Computed values

TASK run on an O vacancy with added N near the interface of amorphous Al2O3 on amorphous In3GaZn2O8, 6.7 Å into the amorphous In3GaZn2O8 from interface 2 (remark: one site in one model; a metastable level in HSE06; the glass itself may hold the carrier; includes a wider rearrangement of the stack; an unsure charge correction; the same calculation in HSE06 missed its lab check) finished: E(+4/+3) − E_V, with E_V of amorphous In₃GaZn₂O₈ = 0.80 eV
DFT-HSE06 run on O-vacancy defect near the interface of an amorphous HfO₂ film on amorphous In₃GaZn₂O₈, distance from interface 1 into the amorphous HfO₂: 0.1 Å (remark: one site in one model; one charge is only metastable; a lower structure may be missing; this method missed its lab check) finished: E(+2/0) − E_V, with E_V of amorphous In₃GaZn₂O₈ = 3.38 eV